Calculated properties

With r²SCAN, we obtain for Al8P6AsSb in Amm2 a lattice constant a of 7.903 Å, a lattice constant b of 7.907 Å and a lattice constant c of 11.17 Å.
Calculations on Pt$_{4}$Ag in I4/m with r²SCAN yield an energy of formation of 0.0 eV per atom.
With HSE06, we obtain for Ta$_{2}$Mo$_{2}$Se$_{7}$Te in Pm a density of states within about 0.4 eV of the Fermi level of 0.405 states/eV per atom.
With HSE06, we obtain for an As substitutional on O (AsO) in a sheet of germanium monoxide (dopant: As, 25%) a theoretical gap between filled and empty levels of 0.000 eV.